formula & system & functional & remark & binding energy of the occupied level numbered 26 from the HOMO, degenerate sets counted once [eV] & binding energy of the occupied level numbered 27 from the HOMO, degenerate sets counted once [eV] & binding energy of the occupied level numbered 28 from the HOMO, degenerate sets counted once [eV] & binding energy of the occupied level numbered 29 from the HOMO, degenerate sets counted once [eV] & binding energy of the occupied level numbered 30 from the HOMO, degenerate sets counted once [eV] \\
\hline
gaseous [Al(NMe2)3]2 & name: tris(dimethylamido)aluminium dimer & G0W0@ωB97X-D3(BJ)//ωB97X-D3(BJ) & not checked against measurements & 21.0 & 22.3 & 23.0 & 26.7 & 27.9 \\